Calculated properties

Ti5CrSn2O (space group Cm)
functional: r2SCAN meta-GGA
cell parameter a: 9.772 Å
lattice parameter b: 6.100 Å
c-axis lattice parameter: 4.659 Å
ρ$_{calc}$: 6.518 g/cm³
mean distance to the closest neighbouring atom: 2.226 Å
conventional-cell β: 91.88 degrees

AlIn$_2$N$_3$ (space group P3m1)
functional: PET-OMat-S (machine-learned potential)
V/N: 14.2 Å^3/atom

NiCoV$_2$Si$_2$ (space group P$\bar{4}$m2)
functional: DFT (PBEsol)
remark: doubtful
total magnetic moment per atom: 0.06 μB per atom

Rh$_6$VNb (space group P$\bar{6}$m2)
functional: MACE-MPA-0 (machine-learned potential)
bulk modulus B: 255 GPa

Au3AgSn3 (space group Cm)
functional: DFT (PBEsol)
ρ$_{calc}$: 11.63 g/cm³
mean distance to the closest neighbouring atom: 2.773 Å
cell parameter a: 13.15 Å
lattice parameter b: 4.307 Å
c-axis lattice parameter: 5.589 Å
conventional-cell β: 107.9 degrees

Nb3PdO8 (space group Cm)
functional: SevenNet-0 (machine-learned potential)
V/N: 16.3 Å^3/atom

CoRh$_4$Ta$_5$ (space group P4/mmm)
functional: PET-OMat-S (machine-learned potential)
formation energy per atom: -0.40 eV per atom

ZnFeMn$_2$C (space group P4/mmm)
functional: vdW-DF2
D(E) averaged from about 0.2 eV below to about 0.2 eV above E$_F$: 0.761 states/eV per atom
spin polarization P close to the Fermi level: -66.27 %
highest spin magnetic moment among all atomic sites: 2.402 μB

Nb$_3$Si$_5$C$_8$ (space group P3m1), under uniaxial strain of +2.4% in the [1$\bar{1}$00] direction, other dimensions fixed
functional: WC
D(E) averaged from about 0.4 eV below to about 0.4 eV above E$_F$: 0.347 states/eV per atom

La2Pd4GeSb3 (space group P-4m2)
functional: r2SCAN meta-GGA
ρ$_{calc}$: 8.585 g/cm³
mean distance to the closest neighbouring atom: 2.795 Å
cell parameter a: 4.592 Å
c-axis lattice parameter: 10.47 Å
Pd-site bond distance averaged over the first neighbor shell: 2.642 Å

HfZnGa (space group P63/mmc)
functional: DFT (PBEsol)
bulk modulus B: 129 GPa

Rb3MnH6 (space group Fm-3m)
functional: r2SCAN meta-GGA
ρ$_{calc}$: 3.211 g/cm³
mean distance to the closest neighbouring atom: 2.054 Å
cell parameter a: 8.691 Å
mean distance d$_{avg}$ of the 6 nearest atoms from the Mn site: 1.660 Å

ZnNi$_2$Sc$_2$ (space group Immm), under biaxial strain of -2.25% in the (010) plane
functional: EV93
calculated energy band gap: 0.00 eV

Pt$_3$RhRuLa (space group Imma)
functional: HSE06 hybrid DFT
calculated energy band gap: 0.00 eV

YZrFeGe2 (space group C2/m)
functional: DFT (PBEsol)
frequency of the lowest Γ-point optical mode (negative values denote imaginary frequencies): 94.40 1/cm

stannite SnHgCu$_2$Se$_4$, under biaxial strain of +2% in the (001) plane
functional: HSE06 hybrid DFT
calculated energy band gap: 0.21 eV
experiment: unstrained SnHgCu2Se4 (stannite, I-42m): band gap 0.17 eV (300 K, direct)